compound	symmetry	system	method	remark	result
TaGa	P2₁/m, #11	-	PBEsol	-	V/N 16.0 Å^3/atom
CdHg₂S₃	P1, #1	-	rVV10	-	theoretical electronic band gap 0.80 eV
NbZn₂Ga	P4/mmm, #123	-1.5% axial strain in the [100] direction	PET-OMat-S (machine-learned potential)	without LO-TO splitting	highest-frequency Γ mode without LO–TO splitting 243 1/cm
ordered InP₀.₂₅As₀.₂₅Sb₀.₅	P4̄m2, #115	-	r2SCAN	-	a 4.448 angstrom; unit-cell parameter c 12.55 angstrom; mass per unit volume 5.406 g/cm3; average distance from each atom to its closest neighbor 2.686 angstrom
Co₂PdNi₃As₃	Amm2, #38	-	TM	-	density of states within about 0.4 eV of the Fermi energy 0.418 states/eV per atom; E_mix (ref. CoNiAs and PdNiAs, both P6̄2m) -5.020 meV/atom
BaMg2Cu	R3m	-	HSE06	-	theoretical electronic band gap 0.00 eV
ordered HgS₀.₂₅Se₀.₅Te₀.₂₅	P2/m, #10	-	TASK	doubtful	density of states within about 0.2 eV of the Fermi energy 0.453 states/eV per atom
AlB₄N₃P₂	R3m, #160	biaxially strained by -3% in the (0001) plane, cell otherwise fixed	GFN1-xTB (tight binding)	-	theoretical lowest direct bandgap 0.194 eV
Zn₂GeTe₄	I4̄, #82	-	PBEsol	-	bulk modulus K 37 GPa
NiMoO₃	R3̄, #148	biaxially strained by +2% in the (0001) plane	LDA (VWN)	-	density of states within about 0.2 eV of the Fermi energy 0.533 states/eV per atom; near-EF spin polarization -2.33 %; maximum local spin moment 0.948 Bohr magnetons
GaAl₂BP₄	P3m1, #156	-	HISS+SOC	-	theoretical lowest direct bandgap 1.933 eV
TiIr₂Ga	I4/mmm, #139	-	MS0	-	theoretical electronic band gap 0.00 eV
PdSiSO₂	Pmma, #51	at 4 gigapascals	rVV10	-	theoretical electronic band gap 0.00 eV
ordered In₁.₅Ga₁.₅As₂Bi	P3m1, #156	-	TASK	-	density of states within about 0.4 eV of the Fermi energy 0.059 states/eV per atom
ScTiP	P4/nmm, #129	-	MACE-MPA-0 (machine-learned potential)	-	bulk modulus K 121 GPa
Ga2Al2N3As	Cmm2	-	MACE-MPA-0 (machine-learned potential)	-	lowest zone-center optical phonon frequency (negative if imaginary) 109.3 1/cm